DFT results

cubic ZrAg3NaSe4 in P-43m by optB88-vdW => CBM effective mass 0.25 mₑ
rhombohedral ordered Mg0.5Cd0.5Se in R3m by PBEsol => calculated band gap 1.25 eV
trigonal Ta3C2 in P-3m1 by r2SCAN => near-Fermi-level density of states (DOS, window half-width ≈ 0.2 eV) 0.493 states/eV per atom, isotropically averaged Drude plasma energy 4.420 eV, unscreened plasma energy in the basal plane 4.662 eV, free-carrier plasma energy in the c direction 3.891 eV, product of resistivity and electron mean free path, averaged over directions 11.78 10⁻¹⁶ Ω m², in-plane ρλ product 10.84 10⁻¹⁶ Ω m²
CuSO4 in I-4, on the lattice of AgSO4 by PBEsol => maximum local spin moment 0.630 Bohr magnetons; vs experiment: unstrained CuSO4 (CuSO4 type, Pnma): ordered moment = 0.8 μB (for Cu, neutron diffraction)
SrTaN2 in R-3m by PBEsol => volume 12.9 Å^3/atom
rhombohedral ordered Sr0.5Ca0.5Br in R-3m by HSE06 (remark: without LO-TO splitting) => ω_max(Γ) 149 cm-1
tetragonal AuY2LiO2Te2 in P-4m2 by r2SCAN => calculated band gap 0.89 eV
trirutile zinc tantalate by SevenNet-0 (machine-learned potential) (remark: without LO-TO splitting) => ω_max(Γ) 847 cm-1